crystal & symmetry & theory & remark & formation energy [eV atom⁻¹] \\
\hline
iron iridium rhodium silicide Fe₄IrRhSi₂ & P4̄m2 & HSE06 & doubtful: it includes the strain energy of another functional's geometry & -0.44 \\
ordered Hg₀.₄Cd₀.₆Se₀.₆Te₀.₄ & Cm & MACE-MPA-0 (machine-learned potential) & - & -0.42 \\
Ta-Ru-Ni compound TaRuNi₄ & F4̄3m & MS-B86bl & - & -0.20 \\
barium lead gallium oxide BaPbGa₄O₈ & Pm & PBEsol & - & -2.02 \\